| Crystal | Space group | Case | Functional | Work of adhesion to Ni(001) by r2SCAN [J/m²] |
|---|---|---|---|---|
| TaW3C4 | P-6m2, #187 | partner: Ni(001) | DFT-r2SCAN | 4.83 |